Computed values

barium magnesium niobate (01-11) (P-3m1) grown on lead titanate (100) (Pm-3m) was studied in r²SCAN+rVV10, where its work of separation W_sep equals 2.72 J/m2, its shortest nearest-neighbor distance across the interface equals 1.85 Å and its interfacial dipole energy equals -2.85 eV.
Within r²SCAN+rVV10, indium niobate (010) (P2/c) grown on aluminum fluoride (01-12) (R-3c) is found to have a work of separation W_sep of 0.91 J/m2, a shortest nearest-neighbor distance across the interface of 2.01 Å and an interfacial dipole energy of -3.00 eV.
Within r²SCAN+rVV10, Ti5Te4(110) (I4/m) grown on sodium hydride (100) (Fm-3m) (remark: this method failed a lab check: work of separation) is found to have a work of separation W_sep of 0.45 J/m2.
Sb2Te(0001) (P-3m1) grown on hafnium oxide (100) (Pca21) was studied in r²SCAN+rVV10 (remark: this method failed a lab check: work of separation), where its work of separation W_sep equals 0.41 J/m2.
LSO(10-1) (C2/c) grown on gadolinium indate (10-10) (P63cm) was studied in r²SCAN+rVV10, where its work of separation W_sep equals 2.40 J/m2, its shortest nearest-neighbor distance across the interface equals 2.13 Å and its interfacial dipole energy equals 1.47 eV.
Within r²SCAN+rVV10, CuAu(101) on CaF2(110) (fluorite structure) (remark: this method failed a lab check: a work of adhesion's change between two substrates) is found to have a work of separation W_sep of 0.48 J/m2, a min(W_sep, 2γ_metal) of 0.48 J/m2 and an equilibrium contact angle of 131 °.
Within r²SCAN+rVV10, AgMg(110) on Pt2Si(112) (ThH2 structure) (remark: this method failed its lab check) is found to have a work of separation W_sep of 2.71 J/m2, a min(W_sep, 2γ_metal) of 2.18 J/m2 and an equilibrium contact angle of 0 °.
Within r²SCAN+rVV10, Cu2ZnSiTe4(110) (I-42m) grown on silver selenate (011) (Fddd) is found to have a work of separation W_sep of 0.72 J/m2, a shortest nearest-neighbor distance across the interface of 1.95 Å and an interfacial dipole energy of -0.52 eV.
Within r²SCAN+rVV10, Fm-3m Co2FeAl(111) on I-42m Ag2BaGeS4(100) (remark: this method failed a lab check: work of separation) is found to have a work of separation W_sep of 1.98 J/m2.
Within r²SCAN+rVV10, hafnium monosilicide (110) (Pnma) grown on HoNiSb(110) (F-43m) (remark: this method failed a lab check: work of separation) is found to have a work of separation W_sep of 2.13 J/m2.
rubidium iodate (11-20) (R3m) grown on zinc telluride (110) (F-43m) was studied in r²SCAN+rVV10, where its work of separation W_sep equals 0.51 J/m2, its shortest nearest-neighbor distance across the interface equals 2.12 Å and its interfacial dipole energy equals -1.33 eV.
Nb5Se4(100) (I4/m) grown on AlGaAs2(100) (P-4m2) [zincblende (110)] was studied in r²SCAN+rVV10 (remark: this method failed a lab check: work of separation), where its work of separation W_sep equals 0.41 J/m2.
TiIr3(110) (Pm-3m) grown on ThNiSn(110) (F-43m) was studied in r²SCAN+rVV10 (remark: this method failed a lab check: work of separation), where its work of separation W_sep equals 4.01 J/m2.
thorium monotelluride (110) (Pm-3m) grown on AlInP2(112) (P-4m2) [zincblende (110)] was studied in r²SCAN+rVV10 (remark: this method failed a lab check: work of separation), where its work of separation W_sep equals 1.49 J/m2.
tantalum dioxide (100) (P42/mnm) grown on neodymium antimonide (100) (Fm-3m) was studied in r²SCAN+rVV10, where its work of separation W_sep equals 0.95 J/m2, its shortest nearest-neighbor distance across the interface equals 2.26 Å and its work function difference (TaO2 minus NdSb) equals 0.27 eV.
Within r²SCAN+rVV10, R-3m RbDyO2(10-11) on P-4m2 Si3Ge(210) [diamond structure (310)] is found to have a work of separation W_sep of 1.32 J/m2, a shortest nearest-neighbor distance across the interface of 1.68 Å and an interfacial dipole energy of -4.30 eV.
beryllium telluride (100) (F-43m) grown on copper(I) bromide (100) (F-43m), lattice match 2 was studied in r²SCAN+rVV10, where its ideal work of separation equals 1.36 J/m2, its distance between the closest film and substrate atoms equals 2.39 Å and its dipole at the interface equals 0.17 eV.
CaO2H2(0001) (P-3m1) grown on sodium fluoride (100) (Fm-3m) was studied in r²SCAN+rVV10, where its work of separation W_sep equals 0.41 J/m2, its shortest nearest-neighbor distance across the interface equals 1.70 Å and its interfacial dipole energy equals -0.64 eV.
Within r²SCAN+rVV10, scandium arsenide (100) (Fm-3m) grown on ruthenium dioxide (110) (P42/mnm) is found to have a work of separation W_sep of 2.17 J/m2, a shortest nearest-neighbor distance across the interface of 2.03 Å and a work function difference (ScAs minus RuO2) of -1.17 eV.
P6/mmm Li3N(10-10) on P-1 Nb2Se9(010) was studied in r²SCAN+rVV10, where its work of separation W_sep equals 1.43 J/m2, its shortest nearest-neighbor distance across the interface equals 1.92 Å and its interfacial dipole energy equals -2.89 eV.
hafnium disulfide (0001) (P-3m1) grown on germanium(111) (Fd-3m) was studied in r²SCAN+rVV10, where its work of separation W_sep equals 0.56 J/m2, its shortest nearest-neighbor distance across the interface equals 2.62 Å and its interfacial dipole energy equals 0.61 eV.
PrCd(110) (Pm-3m) grown on cobalt monosilicide (110) (P213) was studied in r²SCAN+rVV10, where its work of separation W_sep equals 2.64 J/m2, its shortest nearest-neighbor distance across the interface equals 2.63 Å and its work function difference (PrCd minus CoSi) equals -1.56 eV.
Pt3Sn(111) on Sc2Si2O7(111) (thortveitite structure) was studied in r²SCAN+rVV10 (remark: this method failed a lab check: a work of adhesion's change between two substrates), where its work of separation W_sep equals 0.82 J/m2, its min(W_sep, 2γ_metal) equals 0.82 J/m2 and its equilibrium contact angle equals 121 °.
Within r²SCAN+rVV10, tin dioxide (100) (P42/mnm) grown on magnesium fluoride (110) (P42/mnm) is found to have a work of separation W_sep of 0.65 J/m2, a shortest nearest-neighbor distance across the interface of 1.97 Å and an interfacial dipole energy of -0.20 eV.